DFT results

We ran r²SCAN on Cr6CSe2 (space group C2/m) (remark: doubtful: a missing or small moment may come from starting with too little spin, or none) and found that its E_f is 0.21 eV/atom.
When Cu4PdU (space group F-43m) is calculated with GGA-PBEsol, the E_f is -0.05 eV/atom.
When Zn4HgCdTe6 (space group P3m1) is calculated with LDA (remark: doubtful: it includes the strain energy of another functional's geometry), the E_f is -0.31 eV/atom.
We ran r²SCAN on YAgCuGa (space group F-43m) and found that its E_f is -0.31 eV/atom.
We ran MS0 on BaAg2AlSe4 (space group I-42m) and found that its E_f is -0.94 eV/atom.
When AlGa2N2P (space group Imm2) is calculated with GGA-PBEsol, the E_f is -0.56 eV/atom.
We ran rVV10 on C5H7F2N5 (space group Pnma) and found that its E_f is -0.45 eV/atom.
We ran r2SCAN+rVV10 on BaSr2Ca3O6 (space group C2) and found that its E_f is -2.89 eV/atom.